gas-phase dissociative electron attachment e⁻ + GeH2(NHMe2) → GeH(NHMe2) + H⁻ by B2GP-PLYP-D3(BJ)//ωB97X-D3(BJ) (remark: not checked against measurements) => thermochemical threshold energy at 0 K 2.45 eV
gas-phase dissociative electron attachment e⁻ + Hf(NMe2) → Hf + NMe2⁻ by CCSD(T)//ωB97X-D3(BJ) (remark: not checked against measurements; an atom's spin-orbit lowering may be too small) => thermochemical threshold energy at 0 K 3.51 eV
gas-phase dissociative electron attachment e⁻ + Zr(SiMe3)Cl3 → Zr(SiMe3)Cl2 + Cl⁻ by PBE0-D3(BJ)//ωB97X-D3(BJ) (remark: not checked against measurements) => thermochemical threshold energy at 0 K 1.72 eV
gas-phase ion-pair formation e⁻ + GaEtCl2 → GaEtCl⁺ + Cl⁻ + e⁻ by PBE0-D3(BJ)//ωB97X-D3(BJ) (remark: not checked against measurements) => thermochemical threshold energy at 0 K 7.65 eV